Calculated properties

| Crystal | Symmetry | Case | Functional | Valence band maximum below the vacuum level [eV] |
|---|---|---|---|---|
| LaCO | C2/m, No. 12 | (010) facet, d_slab = 7.9 Å | DFT (PBEsol) | 4.54 |
| AgZn2GaS4 | I-42m, No. 121 | (100) facet, d_slab = 8.2 Å | HSE06 hybrid DFT | 6.76 |
| LaPbO2Cl | P21/m, No. 11 | (010) facet, d_slab = 8.2 Å | mTASK | 4.95 |
| In2AlNP2 | Imm2, No. 44 | (010) facet, d_slab = 3.9 Å | r2SCAN meta-GGA | 4.64 |
| Li4UO5 | I4/m, No. 87 | (110) facet, d_slab = 9.5 Å | DFT (PBEsol) | 5.44 |
| BaAg2GeS4 | I222, No. 23 | (010) facet, d_slab = 10.3 Å | HISS | 6.24 |
| Ni2Ge3O8 | C2/m | (110) surface, 14.6 Å film | vdW-DF2 | 6.40 |
| PbO2 (lead dioxide) | C2/m, No. 12 | (100) facet, d_slab = 7.8 Å | DFT-LDA | 7.81 |